Computed values

Calculations on RbBrCl$_2$ (R$\bar{3}$m, No. 166) with DFT-HSE06 yield a lattice parameter a of 6.175 Å, a lattice constant c of 11.71 Å, a density ρ of 3.045 g/cm³, a mean nearest-neighbour distance of 2.654 Å and a mean separation ⟨d⟩ between rubidium and its 8 closest neighbors of 3.561 Å.